* monoclinic AlZnHf4 (C2/m, no. 12): r2SCAN mean Bader charge (Zn) -1.11 e, mean Bader charge (Al) -1.02 e
* rhombohedral VCrO3 (R-3, no. 148): r2SCAN+U mean Bader charge (Cr) 1.86 e, mean Bader charge (V) 1.95 e, mean Bader charge (O) -1.27 e
* hexagonal Al3TiZr2 (P6_3/mmc, no. 194): r2SCAN mean Bader charge (Zr) 0.98 e, mean Bader charge (Ti) 0.62 e, mean Bader charge (Al) -0.86 e
* double perovskite TaFeCa2O6: r2SCAN+U mean Bader charge (Ca) 1.61 e, mean Bader charge (Fe) 1.96 e, mean Bader charge (Ta) 2.98 e, mean Bader charge (O) -1.36 e